* SnRb2Te4 (C2/m, monoclinic): DD-RSH-CAM with spin-orbit coupling theoretical E_g 1.62 eV
* AuSr2P (Fm-3m, cubic): HSE06 theoretical smallest direct band-gap energy E_g,dir 1.34 eV
* AlN (aluminium nitride), temperature: 300: HSE06 κ_ph at 300 K along the most thermally conductive direction, from the BTE at the HSE06 level 343.68 W/(m·K), average isotopically pure lattice thermal conductivity at 300 K (BTE, HSE06) 333.49 W/(m·K), Γ_4ph/Γ_total of heat-carrying modes (300 K, BTE, HSE06) 2.0 %, phonon mean-free-path at a normalised accumulated thermal conductivity of 0.5 at 300 K (Peierls–Boltzmann equation, HSE06) 260.4 nm, 300 K lattice thermal conductivity (LTC) along a from the Peierls–Boltzmann equation using HSE06 343.68 W/(m·K), HSE06-BTE κ_l ∥ b at 300 K 343.68 W/(m·K); vs lab value: thermal conductivity = 180 W/(m K) (substrate ceramic)
* Zn3AsS2 (Imm2, orthorhombic): r2SCAN E_f -0.61 eV per atom
* MoVCaSrO6 (P21, monoclinic): r2SCAN magnetic moment 0.00 μB per atom
* CdBiO2Br (Pnma, orthorhombic): HSE06+D3 V/N 20.9 Å3/atom
* CdPbSiTe4 (Fdd2, orthorhombic), temperature: 300: Boltzmann equation in PET-MAD, on a structure that the potential relaxed and DFT didn't average lattice thermal conductivity at 300 K from the Boltzmann transport equation with a machine-learned potential 0.28 W/(m·K), MLIP-BTE lattice thermal conductivity κ_L in the best-conducting direction at 300 K 0.33 W/(m·K), smallest principal value of the MLIP-based BTE lattice thermal conductivity tensor at 300 K 0.25 W/(m·K), anisotropy factor κ_lat(max)/κ_lat(min) at T = 300 K from the BTE with MLIP force constants 1.35, mean phonon thermal conductivity κ_ph at 300 K for isotopically pure material (Boltzmann transport, machine-learned force field) 0.29 W/(m·K), phonon ⟨Γ/ω⟩ at 300 K (MLIP, BTE) 5.14 %
* IOF5 (I4): HSE06+D3 theoretical smallest direct band-gap energy E_g,dir 4.74 eV, ρ_calc 3.32 g/cc, E_compound − E_competing phases 180 meV/atom